Calculated properties

Q: What does r2SCAN give for Cr$_2$Ni$_3$Pt$_3$ in Pmmm, No. 47?
A: The formation energy per atom is -0.20 eV per atom.